When Zr$_{4}$AuGa (P4/mcc) is calculated with r²SCAN, the electric field gradient V$_{zz}$ at Au is 4.97 ×10²¹ V/m² and the gold electric field gradient (EFG) asymmetry parameter is 0.00.
We ran r²SCAN on Ca$_{4}$Ir$_{6}$O$_{19}$ (I23) and found that its electric field gradient V$_{zz}$ at Ir is -12.1 ×10²¹ V/m² and its iridium electric field gradient (EFG) asymmetry parameter is 0.08.
We ran r²SCAN on NiCu$_{2}$Au (Pmmm) and found that its electric field gradient V$_{zz}$ at Au is 13.5 ×10²¹ V/m², its gold electric field gradient (EFG) asymmetry parameter is 0.04, its Au quadrupolar coupling magnitude is 179 MHz and its highest ν$_{NQR}$(Au) is 89.5 MHz.
When Ba3Au4In4 (I-43m) is calculated with r²SCAN, the electric field gradient V$_{zz}$ at Au is -8.98 ×10²¹ V/m² and the gold electric field gradient (EFG) asymmetry parameter is 0.00.
When Sc$_{3}$AuGa$_{3}$ (Imm2) is calculated with r²SCAN, the electric field gradient V$_{zz}$ at Au is 35.3 ×10²¹ V/m², the gold electric field gradient (EFG) asymmetry parameter is 0.09, the Au quadrupolar coupling magnitude is 467 MHz and the highest ν$_{NQR}$(Au) is 234 MHz.
We ran r²SCAN on Sr$_{3}$CuAu (C2/m) and found that its electric field gradient V$_{zz}$ at Au is -13.3 ×10²¹ V/m² and its gold electric field gradient (EFG) asymmetry parameter is 0.33.
We ran r²SCAN on Na$_{3}$OsH$_{7}$ (P4$_{2}$/mnm) and found that its electric field gradient V$_{zz}$ at Os is -11.1 ×10²¹ V/m², its osmium electric field gradient (EFG) asymmetry parameter is 0.64, its Os quadrupolar coupling magnitude is 231 MHz and its highest ν$_{NQR}$(Os) is 123 MHz.
We ran r²SCAN on La2PtZn7 (P-4m2) and found that its electric field gradient V$_{zz}$ at Pt is 16.7 ×10²¹ V/m² and its platinum electric field gradient (EFG) asymmetry parameter is 0.00.
When Ca2Ag3Au (Cm) is calculated with r²SCAN, the electric field gradient V$_{zz}$ at Au is 16.0 ×10²¹ V/m², the gold electric field gradient (EFG) asymmetry parameter is 0.41, the Au quadrupolar coupling magnitude is 212 MHz and the highest ν$_{NQR}$(Au) is 109 MHz.
When Sc$_{6}$IrSe$_{2}$ (P-62m) is calculated with r²SCAN, the electric field gradient V$_{zz}$ at Ir is 30.4 ×10²¹ V/m², the iridium electric field gradient (EFG) asymmetry parameter is 0.00, the Ir quadrupolar coupling magnitude is 599 MHz and the highest ν$_{NQR}$(Ir) is 300 MHz.
We ran r²SCAN on Mg$_{3}$Au (P6$_{3}$cm) and found that its electric field gradient V$_{zz}$ at Au is -6.96 ×10²¹ V/m², its gold electric field gradient (EFG) asymmetry parameter is 0.31, its Au quadrupolar coupling magnitude is 92.0 MHz and its highest ν$_{NQR}$(Au) is 46.7 MHz.
We ran r²SCAN+rVV10 on K$_{2}$HgZnBr$_{6}$ (R3) and found that its electric field gradient V$_{zz}$ at Hg is 49.0 ×10²¹ V/m², its mercury electric field gradient (EFG) asymmetry parameter is 0.00, its Hg quadrupolar coupling magnitude is 458 MHz and its highest ν$_{NQR}$(Hg) is 229 MHz.